Computed values

orthorhombic CuI3Li2 (Cmc21), tellurium-on-iodine substitution | the study of a defect (r2SCAN+rVV10, along one configuration coordinate) | acceptor emission bandwidth at RT 0.30 eV | Huang-Rhys factor of the defect 8.5
tetragonal HgK2S4Sn (I-42m), gold-on-mercury substitution | the study of a defect (r2SCAN+rVV10, along one configuration coordinate) | acceptor emission bandwidth at RT 0.47 eV | Huang-Rhys factor of the defect 34.9
monoclinic Ba3PtS6Zr (Cc), potassium-on-barium substitution | the study of a defect (r2SCAN, along one configuration coordinate) | acceptor emission bandwidth at RT 0.37 eV | Huang-Rhys factor of the defect 14.9
hexagonal Cd3I8Mg (P63mc), sodium-on-cadmium substitution | the study of a defect (r2SCAN+rVV10, along one configuration coordinate) | acceptor emission bandwidth at RT 0.52 eV | Huang-Rhys factor of the defect 63.9
tetragonal SeSi2Te3 (I-4), antimony-on-tellurium substitution | the study of a defect (r2SCAN, along one configuration coordinate) | acceptor emission bandwidth at RT 0.32 eV | Huang-Rhys factor of the defect 11.7
wurtzite ZnS (P63mc), P on S's site | the study of a defect (r2SCAN, along one configuration coordinate) | acceptor emission bandwidth at RT 0.28 eV | Huang-Rhys factor of the defect 7.5
orthorhombic Ca2S4Si (Pnma), aluminum-on-silicon substitution | the study of a defect (r2SCAN, along one configuration coordinate) | acceptor emission bandwidth at RT 0.53 eV | Huang-Rhys factor of the defect 27.9
tetragonal CuI2Li (I-42d), tellurium-on-iodine substitution | the study of a defect (r2SCAN, along one configuration coordinate) | acceptor emission bandwidth at RT 0.23 eV
monoclinic Al2GaTe3 (C2/m), antimony-on-tellurium substitution | the study of a defect (r2SCAN+rVV10, along one configuration coordinate) | acceptor emission bandwidth at RT 0.25 eV | Huang-Rhys factor of the defect 8.4
orthorhombic BeCdMg2S4 (Pmn21), silver-on-cadmium substitution | the study of a defect (r2SCAN+rVV10, along one configuration coordinate) | acceptor emission bandwidth at RT 0.36 eV | Huang-Rhys factor of the defect 7.7
NaCuHgHfO4 (P2/m), Ni on Cu's site | the study of a defect (r2SCAN, along one configuration coordinate) | acceptor emission bandwidth at RT 0.49 eV | Huang-Rhys factor of the defect 9.7
hexagonal Br3LiPb3Se4Si (P63), arsenic-on-selenium substitution | r2SCAN | acceptor emission bandwidth at RT 0.35 eV
trigonal CuGaMgS4Sr (P31), phosphorus-on-sulfur substitution | the study of a defect (r2SCAN, along one configuration coordinate) | acceptor emission bandwidth at RT 0.34 eV | Huang-Rhys factor of the defect 11.5
Se2S7 (C2), As on Se's site | the study of a defect (r2SCAN+rVV10, along one configuration coordinate) | acceptor emission bandwidth at RT 0.27 eV | Huang-Rhys factor of the defect 10.0
monoclinic Br5RhSn (P21), indium-on-tin substitution | the study of a defect (r2SCAN+rVV10, along one configuration coordinate) (remark: relaxed again to a volume 8% smaller than its try's) | acceptor emission bandwidth at RT 0.19 eV
ZnBeS2 (Pna21), P on S's site | the study of a defect (r2SCAN+rVV10, along one configuration coordinate) | acceptor emission bandwidth at RT 0.40 eV | Huang-Rhys factor of the defect 9.3
monoclinic Al2CuLiS4 (Pc), nickel-on-copper substitution | the study of a defect (r2SCAN, along one configuration coordinate) | acceptor emission bandwidth at RT 0.34 eV | Huang-Rhys factor of the defect 7.1
antifluorite Li2Te (Fm-3m), Sb on Te's site | the study of a defect (r2SCAN+rVV10, along one configuration coordinate) | acceptor emission bandwidth at RT 0.38 eV | Huang-Rhys factor of the defect 10.6
tetragonal Be3CdS4 (I-42m), phosphorus-on-sulfur substitution | the study of a defect (r2SCAN+rVV10, along one configuration coordinate) | acceptor emission bandwidth at RT 0.40 eV | Huang-Rhys factor of the defect 8.2
cubic AsI3Sr3 (I4132), rubidium-on-strontium substitution | the study of a defect (r2SCAN, along one configuration coordinate) | acceptor emission bandwidth at RT 0.34 eV | Huang-Rhys factor of the defect 23.0
monoclinic AgBCuGaS4 (Pc), phosphorus-on-sulfur substitution | r2SCAN+rVV10 | acceptor emission bandwidth at RT 0.22 eV
chalcopyrite BCuS2, nickel-on-copper substitution | the study of a defect (r2SCAN, along one configuration coordinate) | acceptor emission bandwidth at RT 0.23 eV | Huang-Rhys factor of the defect 2.9
orthorhombic Al2GaN3 (Cmc21), carbon-on-nitrogen substitution | the study of a defect (r2SCAN+rVV10, along one configuration coordinate) | acceptor emission bandwidth at RT 0.56 eV | Huang-Rhys factor of the defect 9.1
NaAlI4 (Pnma), Te on I's site | r2SCAN+rVV10 | acceptor emission bandwidth at RT 0.54 eV
La3TaSe3S4 (P63), Ca on La's site | the study of a defect (r2SCAN, along one configuration coordinate) | acceptor emission bandwidth at RT 0.34 eV | Huang-Rhys factor of the defect 18.7